- the aqueous cleavage of the Ti-O bond of Ti(OH)2F-OTi(OH)3 (a cluster model of TiO2) by OH⁻, 3 further explicit waters, etchant at 1 mol/L, hydrolysis: B3LYP-D4/C-PCM (remark: this method missed its lab check; the metal has fewer neighbors than in many solids, so may react far more easily than its film; the metal may hold too few waters; ωB97M-V's barriers on metals are below measured ones; forms with a further bridge, which can be much lower, were left out) Gibbs energy rise at 25 °C (between the two points that set ωB97M-V's barrier) 31.4 kJ/mol
- the aqueous cleavage of the Si-O bond of Si(OH)2F-OSiH3 (a cluster model of SiO2) by F⁻, 2 further explicit waters, etchant at 1 mol/L, associative path: B3LYP-D4/C-PCM (remark: this method missed its lab check) Gibbs energy rise at 25 °C (between the two points that set ωB97M-V's barrier) 50.4 kJ/mol
- H3O⁺-assisted cleavage of the Ge–Si bond by HF in water for the Ge(OH)3-SiH3 cluster model of SiGe, 3 further explicit waters, etchant at 1 mol/L, its parts already together, associative path: B3LYP-D4/C-PCM (remark: this method missed its lab check; ωB97M-V's barriers for Ge and SiGe are far above those from measured etch rates) Gibbs energy rise at 25 °C (between the two points that set ωB97M-V's barrier) 209.3 kJ/mol
- the aqueous cleavage of the Al-O bond of AlCl2(H2O)-OAl(OH)2(H2O) (a cluster model of Al2O3) by HF with H3O⁺, 3 further explicit waters, etchant at 1 mol/L, its parts already together, a path on which the metal first binds the new group: B3LYP-D4/C-PCM (remark: this method missed its lab check; the metal has fewer neighbors than in many solids, so may react far more easily than its film; the metal may hold too few waters; ωB97M-V's barriers on metals are below measured ones; forms with a further bridge, which can be much lower, were left out) Gibbs energy rise at 25 °C (between the two points that set ωB97M-V's barrier) 27.2 kJ/mol
- aqueous acid etch step on an oxidized Mo nitride surface (cluster MoO2(OH)-NHMoO2OH, Mo-N bond hydrolyzed with H3O⁺), 3 further explicit waters, etchant at 1 mol/L, hydrolysis: B3LYP-D4/C-PCM (remark: this method missed its lab check; the metal has fewer neighbors than in many solids, so may react far more easily than its film; the metal may hold too few waters; ωB97M-V's barriers on metals are below measured ones; forms with a further bridge, which can be much lower, were left out) Gibbs energy rise at 25 °C (between the two points that set ωB97M-V's barrier) 15.0 kJ/mol
- In-P bond breaking by HBr(aq) in InP modeled as an In(OH)2(H2O)-PH2 cluster, 3 further explicit waters, etchant at 1 mol/L, its parts already together, a path on which the metal first binds the new group: B3LYP-D4/C-PCM (remark: this method missed its lab check; the metal has fewer neighbors than in many solids, so may react far more easily than its film; the metal may hold too few waters; ωB97M-V's barriers on metals are below measured ones) Gibbs energy rise at 25 °C (between the two points that set ωB97M-V's barrier) 78.6 kJ/mol
- aqueous cleavage of the Si-O bond of Si(CH2CH2CF3)(OH)2-OSiH3 (a cluster model of a low-k film or a silane's monolayer) by HF with H3O⁺, 3 further explicit waters, etchant at 1 mol/L, its parts already together, associative path: B3LYP-D4/C-PCM (remark: this method missed its lab check) Gibbs energy rise at 25 °C (between the two points that set ωB97M-V's barrier) 78.4 kJ/mol
- wet-chemical oxidation of the Ge–Ge bond in the germanium model GeH2(GeH3)-GeH3 with aqueous H2O2 as the oxidant, 6 further explicit waters, etchant at 1 mol/L, one-step oxidation: B3LYP-D4/C-PCM (remark: this method missed its lab check; ωB97M-V's barriers for Ge and SiGe are far above those from measured etch rates) Gibbs energy rise at 25 °C (between the two points that set ωB97M-V's barrier) 166.6 kJ/mol
- aqueous HO2⁻ etch step that breaks the Si-N bond of the SiCN model cluster Si(CH2SiH3)(OH)2-NHSiH3 but not the etchant's O-O bond, 3 further explicit waters, etchant at 1 mol/L, associative path: B3LYP-D4/C-PCM (remark: this method missed its lab check; ωB97M-V's Si-N barriers are far below those from measured etch rates) Gibbs energy rise at 25 °C (between the two points that set ωB97M-V's barrier) 76.1 kJ/mol
- the aqueous oxidation of the Ge-Si bond of Ge(SiH3)(OH)F-SiH3 (a cluster model of SiGe) by H2O2, 3 further explicit waters, etchant at 1 mol/L, multistep oxidation: B3LYP-D4/C-PCM (remark: this method missed its lab check; rough, as its top isn't a saddle; ωB97M-V's barriers for Ge and SiGe are far above those from measured etch rates) Gibbs energy rise at 25 °C (between the two points that set ωB97M-V's barrier) 69.4 kJ/mol
- H3O⁺-mediated hydrolysis of the Si-H bond of the Si(GeH3)3-H cluster (model for SiGe) in water, 3 further explicit waters, etchant at 1 mol/L, direct path with no adduct: B3LYP-D4/C-PCM (remark: this method missed its lab check; probably too high, as the hydronium must stay beside the bond) Gibbs energy rise at 25 °C (between the two points that set ωB97M-V's barrier) 146.9 kJ/mol
- the aqueous cleavage of the Y-O bond of YF2(H2O)-OY(OH)2(H2O) (a cluster model of Y2O3) by HF, 3 further explicit waters, etchant at 1 mol/L, a path on which the metal first binds the new group: B3LYP-D4/C-PCM (remark: this method missed its lab check; the metal has fewer neighbors than in many solids, so may react far more easily than its film; the metal may hold too few waters; ωB97M-V's barriers on metals are below measured ones; forms with a further bridge, which can be much lower, were left out) Gibbs energy rise at 25 °C (between the two points that set ωB97M-V's barrier) 24.9 kJ/mol
- aluminum silicate model compound Si(OH)3-OAl(OH)2(H2O) undergoing Si–O rupture through acidic hydrolysis with H3O⁺ in aqueous medium, 3 further explicit waters, etchant at 1 mol/L, associative path: B3LYP-D4/C-PCM (remark: this method missed its lab check; the metal has fewer neighbors than in many solids, so may react far more easily than its film; the metal may hold too few waters; forms with a further bridge, which can be much lower, were left out) Gibbs energy rise at 25 °C (between the two points that set ωB97M-V's barrier) 65.9 kJ/mol
- Si-O bond-breaking step in wet etching of low-k SiCOH (modeled by the Si(CH3)(OH)2-OSi(OH)3 cluster) by aqueous H2PO4⁻, 3 further explicit waters, etchant at 1 mol/L, associative path: B3LYP-D4/C-PCM (remark: this method missed its lab check) Gibbs energy rise at 25 °C (between the two points that set ωB97M-V's barrier) 92.7 kJ/mol
- wet-etch step in which water, helped by NH3, breaks the Si-O bond of Si(OH)3-OH in aqueous solution, 3 further explicit waters, etchant at 1 mol/L, associative path: B3LYP-D4/C-PCM (remark: this method missed its lab check) Gibbs energy rise at 25 °C (between the two points that set ωB97M-V's barrier) 64.3 kJ/mol
- neutral hydrolysis of the B–O bond of the borosilicate glass model cluster B(OH)2–OSi(OH)3 in water, 2 further explicit waters, in pure water, associative path: B3LYP-D4/C-PCM (remark: this method missed its lab check) Gibbs energy rise at 25 °C (between the two points that set ωB97M-V's barrier) 67.7 kJ/mol